## Zn6SeTe5 in P3m1, neutral point defect V(Te) (site 4 of 5), 36-atom simulation cell, with respect to the elemental phases
TPSS results
remark: doubtful: it includes the strain energy of another functional's geometry
E_f: 2.61 eV

## ordered SnSi1.5Ge0.5C2 in Cm, neutral point defect Ge(Si) (site 2 of 3), 30-atom simulation cell, with respect to the elemental phases
DFT-PBEsol results
remark: doubtful: it includes the strain energy of another functional's geometry
E_f: 0.99 eV

## In3NPAs in Imm2, neutral point defect O(i), 30-atom simulation cell, with respect to the elemental phases
DFT-PBEsol results
E_f: -1.17 eV

## ordered Zn0.5Cd0.5Ga0.5Al1.5O4 in R3m, neutral point defect F(i), 28-atom simulation cell, with respect to the elemental phases
r2SCAN+rVV10 results
remark: doubtful: it includes the strain energy of another functional's geometry
E_f: 1.17 eV

## CuO in P4_2/mmc, neutral point defect V(Cu), 32-atom cell, Cu-rich growth conditions
PET-OMAD-S (machine-learned potential) results
E_f: 1.40 eV

## SnPt3S2Se6 in P3m1, neutral point defect V(Se) (site 5 of 6), 36-atom simulation cell, with respect to the elemental phases
PET-OMat-S (machine-learned potential) results
remark: doubtful: it includes the strain energy of another functional's geometry
E_f: 1.54 eV

## NaAg2 in Fd-3m, neutral point defect H(i), 24-atom cell, Na-rich growth conditions
DFT-PBEsol results
E_f: 0.41 eV

## ordered Cd0.5Zn0.5Se0.5Te0.5 in Cm, neutral point defect V(Se) (next to 3 Cd and 1 Zn), 24-atom simulation cell, with respect to the elemental phases
rev-vdW-DF2 results
remark: doubtful: it includes the strain energy of another functional's geometry
E_f: 2.28 eV

## ordered MoSSe0.5Te0.5 in P3m1, neutral point defect V(Mo) (next to 6 S), 24-atom simulation cell, with respect to the elemental phases
DFT (LDA) results
remark: doubtful: it includes the strain energy of another functional's geometry
E_f: 6.76 eV

## TiWCP in P-6m2, neutral point defect V(P) (next to 6 Ti), 32-atom simulation cell, with respect to the elemental phases
DFT-PBEsol results
remark: doubtful: it includes the strain energy of another functional's geometry
E_f: 2.92 eV

## ordered W0.25Mo0.75S0.5Se1.5 in Cm, neutral point defect V(Mo) (site 3 of 3), 24-atom simulation cell, with respect to the elemental phases
DFT (LDA) results
remark: doubtful: it includes the strain energy of another functional's geometry
E_f: 5.24 eV

## CdZn2S2Se in P3m1, neutral point defect O(i), 24-atom simulation cell, with respect to the elemental phases
PBE+D3(BJ) results
remark: doubtful: it includes the strain energy of another functional's geometry
E_f: -0.10 eV

## Hf2ZrTiO8 in Pm, neutral Hf vacancy (site 1 of 2), 24-atom cell, from the pure elements
SevenNet-l3i5 (machine-learned potential) results
E_f: 15.72 eV

## SnP3 in R-3m, neutral point defect V(P), 32-atom cell, Sn-rich growth conditions
LAK results
remark: doubtful: it includes the strain energy of another functional's geometry
E_f: 0.85 eV

## HfWN2 in P-6m2, neutral point defect V(N) (next to 2 Hf and 3 W), 32-atom simulation cell, with respect to the elemental phases
SevenNet-0 (machine-learned potential) results
E_f: 0.80 eV

## InAlO3 in C2/m, neutral In-on-Al antisite, 30-atom cell, from the pure elements
PBE+D3 results
remark: doubtful: it includes the strain energy of another functional's geometry
E_f: 4.42 eV